First-principles data

compound  symmetry  functional  enthalpy of formation [eV atom⁻¹]  experimental value
I6In5K  C2/m  r2SCAN+rVV10  -0.66  -
NbPt2V  Cmmm  DFT (r2SCAN)  -0.65  -
I2O6Zn  P2_1  DFT (r2SCAN)  -0.63  -
CuOSSb  Pbcm  DFT (r2SCAN)  -0.70  -
As2GeY4  I-42d  DFT (r2SCAN)  -1.31  -
BaGaB4O8(OH)·H2O  C2/c  DFT (r2SCAN)  -2.31  -
BaBr6LaTl  P-31c  r2SCAN+rVV10  -1.98  -
AsS6Sn3  P2_1/m  r2SCAN+rVV10  -0.34  -
Ag2Au2In  C2/m  DFT (r2SCAN)  -0.13  -
WNi2Pt  Pnma  DFT (r2SCAN)  -0.20  -
Ga4La3Sc2  C2/m  DFT (r2SCAN)  -0.58  -
BF3H3N  Pbca  r2SCAN+rVV10  -1.88  formation enthalpy = -1353.9 kJ/mol (single crystal, 298 K)